When the band of the O-H stretch of weakly hydrogen-bonded OH bonded to Si (one mode per cell) at the reacting site after the step O-HfCl3* + glycol → O-HfCl2(OCH2CH2OH)* + HCl (earlier: HfCl4 binds at O-H and loses Cl as HCl) on α-cristobalite SiO2(101) with 4.9 single silanols per nm² (1.6 nm² cell) is calculated with GGA-PBEsol (remark: such values missed their lab check in r2SCAN+rVV10; another conformer than in r2SCAN+rVV10; the product may have lower forms), the band position (harmonic approximation) is 3602 cm-1.